crystal; system; method; remark; result
initially bare InP(110), after adsorbing 5.4 Br per nm²; 1.47 nm² cell; RPBE//r2SCAN+rVV10; "a rebuilt layer, which a real surface needn't reach; r2SCAN+rVV10 missed its lab check on level shifts"; ΔV_vac relative to the unmodified surface, referenced to the bulk-like potential in the slab interior 1.25 eV
CH3CH(CH2)CH3(ads) → CH3C(CH2)CH3(ads) + H(ads) on Al3Ta(110) (Al termination, Al precoverage 17.2 nm⁻²); 1.4 nm² cell; RPBE//rev-vdW-DF2; -; reverse activation barrier from the separately adsorbed products 0.43 eV